Simulation summary

formula & space group & method & result \\
\hline
In3O3N & Ima2, #46 & r2SCAN meta-GGA & Im ε_inter at ħω = 0.5 eV 1.1; Im ε_inter at ħω = 0.75 eV 0.76; Im ε_inter at ħω = 1 eV 0.74; Im ε_inter at ħω = 1.25 eV 0.69; Im ε_inter at ħω = 1.5 eV 0.77; Im ε_inter at ħω = 2 eV 0.90 \\
Ta6Mo & C2/m & r2SCAN meta-GGA & Im ε_inter at ħω = 3 eV 18; Im ε_inter at ħω = 5 eV 16 \\
Ta2AuSe6 & C2/m, #12 & r²SCAN+rVV10 & Im ε_inter at ħω = 0.5 eV 15; Im ε_inter at ħω = 0.75 eV 12; Im ε_inter at ħω = 1 eV 11; Im ε_inter at ħω = 1.25 eV 7.3; Im ε_inter at ħω = 1.5 eV 5.6; Im ε_inter at ħω = 2 eV 8.3 \\
Ga9Co2La & P6/mmm, #191 & r2SCAN meta-GGA & Im ε_inter at ħω = 0.5 eV 50; Im ε_inter at ħω = 0.75 eV 26; Im ε_inter at ħω = 1 eV 34; Im ε_inter at ħω = 1.25 eV 44; Im ε_inter at ħω = 1.5 eV 50; Im ε_inter at ħω = 2 eV 35 \\
InNiLa & P-62m, #189 & r2SCAN meta-GGA & Im ε_inter at ħω = 0.5 eV 61; Im ε_inter at ħω = 0.75 eV 32; Im ε_inter at ħω = 1 eV 27; Im ε_inter at ħω = 1.25 eV 30; Im ε_inter at ħω = 1.5 eV 24; Im ε_inter at ħω = 2 eV 19 \\
SnNi8Sc3 & R3m, #160 & r2SCAN meta-GGA & Im ε_inter at ħω = 3 eV 13; Im ε_inter at ħω = 5 eV 8.6 \\
Zn5Pt2Sr & Immm, #71 & r2SCAN meta-GGA & Im ε_inter at ħω = 3 eV 6.5; Im ε_inter at ħω = 5 eV 4.5 \\
AgAu4Zn2Si & R-3m & r2SCAN meta-GGA & Im ε_inter at ħω = 0.5 eV 107; Im ε_inter at ħω = 0.75 eV 69; Im ε_inter at ħω = 1 eV 44; Im ε_inter at ħω = 1.25 eV 32; Im ε_inter at ħω = 1.5 eV 25; Im ε_inter at ħω = 2 eV 14 \\
InRh2Sc & Fm-3m, #225 & r2SCAN meta-GGA & Im ε_inter at ħω = 0.5 eV 43; Im ε_inter at ħω = 0.75 eV 44; Im ε_inter at ħω = 1 eV 40; Im ε_inter at ħω = 1.25 eV 33; Im ε_inter at ħω = 1.5 eV 30; Im ε_inter at ħω = 2 eV 12 \\
Al2CuPtNi2Ti2 & P-4m2, #115 & r2SCAN meta-GGA & Im ε_inter at ħω = 3 eV 18; Im ε_inter at ħω = 5 eV 9.0 \\
ScSi2 & Cmcm, #63 & r2SCAN meta-GGA & Im ε_inter at ħω = 3 eV 17; Im ε_inter at ħω = 5 eV 12 \\
Ba2Si & P-62m, #189 & r2SCAN meta-GGA & Im ε_inter at ħω = 3 eV 11; Im ε_inter at ħω = 5 eV 4.1 \\